Relaxed structures from a DFT study of the aqueous cleavage of the Si-Ge bond of SiH2(OH)-Ge(SiH3)3 (a cluster model of SiGe) by F⁻; 3 further explicit waters

They can include metastable forms and fragments. Learned potentials proposed many of the starting structures.

The reactants' complex (1 F, 1 Ge, 18 H, 4 O and 4 Si atoms, charge -1, singlet), relaxed in B3LYP-D4 in a continuum of water:
28
pbc="F F F"
O -2.341 0.276 0.655
Si -1.467 1.427 -0.14
Ge 0.884 0.985 -0.235
Si 1.856 0.605 1.917
Si 1.936 2.934 -1.146
Si 1.463 -0.843 -1.661
F -2.193 -2.052 -0.228
O -2.149 -1.691 -2.817
O -0.496 -2.874 1.562
O -1.464 -0.748 3.151
H -2.309 -0.676 0.287
H -1.678 2.702 0.592
H -1.956 1.599 -1.537
H 3.309 0.923 1.866
H 1.71 -0.815 2.328
H 1.227 1.471 2.947
H 3.398 2.709 -1.299
H 1.736 4.107 -0.254
H 1.373 3.265 -2.482
H 0.919 -2.124 -1.144
H 0.949 -0.622 -3.038
H 2.944 -0.962 -1.732
H -2.149 -1.822 -1.831
H -1.903 -0.763 -2.942
H 0.39 -2.634 1.25
H -1.11 -2.598 0.826
H -1.818 -0.249 2.387
H -1.055 -1.53 2.719

The products' complex (1 F, 1 Ge, 18 H, 4 O and 4 Si atoms, charge -1, singlet), relaxed in B3LYP-D4 in a continuum of water:
28
pbc="F F F"
O 1.689 1.411 0.548
Si 1.371 1.722 2.065
Ge -1.251 -0.893 -0.287
Si -0.085 -2.133 1.391
Si -2.92 -2.329 -1.228
Si -2.355 1.056 0.551
F 0.098 0.838 2.632
O 3.26 -0.41 -0.471
O 0.877 2.483 -1.69
O 2.339 0.45 -2.984
H 1.127 2.101 -0.789
H 2.466 1.352 3.004
H 0.938 3.123 2.325
H -0.828 -2.083 2.676
H 1.302 -1.653 1.603
H -0.011 -3.56 0.968
H -3.882 -2.752 -0.174
H -3.685 -1.636 -2.299
H -2.307 -3.553 -1.81
H -1.47 2.245 0.592
H -3.505 1.377 -0.338
H -2.893 0.794 1.91
H 2.653 0.257 -0.014
H 2.942 -1.278 -0.183
H 1.782 1.184 -2.639
H -0.076 2.339 -1.772
H -0.281 -0.503 -1.423
H 2.705 0.049 -2.164

An intermediate (1 F, 1 Ge, 18 H, 4 O and 4 Si atoms, charge -1, singlet), relaxed in B3LYP-D4 in a continuum of water:
28
pbc="F F F"
O 0.478 -0.33 1.243
Si -0.418 -0.893 -0.078
Ge -0.371 1.418 -1.266
Si -1.421 3.284 -0.186
Si -1.547 1.318 -3.353
Si 1.747 2.328 -1.925
F -0.474 -2.483 0.693
O -1.096 -2.721 3.434
O 1.615 -1.783 3.322
O 1.793 -3.884 1.405
H 0.739 0.6 1.201
H -1.9 -0.816 -0.062
H 0.273 -1.471 -1.259
H -2.828 2.968 0.199
H -1.482 4.529 -1.008
H -0.714 3.652 1.077
H -1.564 2.606 -4.108
H -0.951 0.302 -4.269
H -2.973 0.925 -3.16
H 1.664 3.578 -2.738
H 2.594 2.655 -0.74
H 2.527 1.35 -2.74
H -1.102 -2.701 2.459
H -0.188 -2.412 3.635
H 1.252 -1.193 2.623
H 1.851 -2.588 2.814
H 1.53 -4.764 1.713
H 0.964 -3.476 1.076

An intermediate (1 F, 1 Ge, 18 H, 4 O and 4 Si atoms, charge -1, singlet), relaxed in B3LYP-D4 in a continuum of water:
28
pbc="F F F"
O 1.754 2.192 -0.048
Si 0.713 2.919 -1.063
Ge -0.491 -1.299 -1.046
Si -1.406 -0.036 0.803
Si -1.475 -3.373 -0.281
Si -2.338 -0.77 -2.514
F 1.557 3.847 -2.107
O 2.678 -0.214 -0.439
O 2.603 -0.767 2.262
O 1.646 1.788 2.694
H 2.223 0.113 2.507
H -0.029 1.964 -1.904
H -0.128 3.854 -0.297
H -1.263 1.444 0.618
H -0.702 -0.321 2.093
H -2.86 -0.227 1.115
H -0.781 -3.912 0.932
H -1.361 -4.467 -1.297
H -2.928 -3.356 0.092
H -2.346 -1.621 -3.746
H -3.72 -0.909 -1.95
H -2.276 0.636 -3.024
H 1.867 -0.654 -0.789
H 1.611 2.033 1.741
H 2.139 1.276 -0.257
H 1.886 -1.4 2.421
H 0.718 1.759 2.975
H 2.709 -0.5 0.509
